Computed values

Calculations on C14H9CuN6S [Ama2, orthorhombic] with r2SCAN+rVV10 yield a nearest-neighbour C–H distance of 1.08 Å, a nearest-neighbour C–N distance of 1.17 Å, a minimum C–C interatomic distance of 1.38 Å, a nearest-neighbour C–S distance of 1.64 Å and a nearest-neighbour Cu–N distance of 1.92 Å.
With r2SCAN, we obtain for Zr2Au6Zn [C2/m, monoclinic] a minimum Au–Au interatomic distance of 2.83 Å, a nearest-neighbour Au–Zn distance of 2.83 Å and a nearest-neighbour Zr–Au distance of 2.85 Å.